First-principles data

crystal	space group	case	theory	remark	result	experimental value
dibismuth triselenide	P-1	neutral Bi monovacancy (V_Bi) (site 2 of 2), 30-atom supercell	HSE	doubtful: the k-mesh, or the interpolation on it, may be too coarse	calculated maximum bandgap in the neighbourhood of the Fermi energy 1.415 eV	undoped Bi2Se3 (phase not stated): band gap = 0.3 eV (bulk, approximate)
Cu21SiGe2	Immm	-	r²SCAN	-	formation enthalpy -0.01 eV/atom	-
Co2Mn3	-	thin (001)-oriented layer, approximately 9 Å in thickness, {11-21}-oriented in the parent hexagonal frame, nickel in place of the outermost cobalt	BEEF-vdW	doubtful	density of states within about 0.2 eV of the Fermi energy 1.232 states/eV per atom; spin polarization P close to the Fermi level -4.08 %; maximum local spin moment 3.486 Bohr magnetons	-
Sr4TeSeH4	P2/m	-	HSE	-	volume 21.5 Å³ per atom	-
RhCs4O4	C2/m	-	r²SCAN	-	magnetic moment 0.33 μB per atom	-
CdMgSSe	Pm	-	mBEEF	-	calculated minimum vertical band gap 2.382 eV	-
VCoO4 (100)	C2/m	film 16.6 angstroms in thickness	HSE	-	electron affinity (EA) 6.57 eV	-
LaPtInGa2	P4/nmm	(100) surface, 8.8 Å film	r²SCAN	-	calculated VBM–CBM gap 0.00 eV	-
ReInBa2O6	Fm-3m	substitutional Hg impurity at the In site (Hg_In), 1/4 substitution	MACE-MPA-0 (machine-learned potential)	doubtful	ΔE_sub 2.22 eV	-
VNbO5	C2	neutral O monovacancy (v_O) (site 1 of 6), 28-atom supercell	HSE	doubtful	calculated maximum bandgap in the neighbourhood of the Fermi energy 1.855 eV	-
Zn3S2Se (110)	Cmc2_1	film 11.3 angstroms in thickness	PBEsol+D3(BJ)	-	electron affinity (EA) 3.83 eV	-
Ru4Cu3Al7	P4/mmm	-	r²SCAN	-	formation enthalpy -0.60 eV/atom	-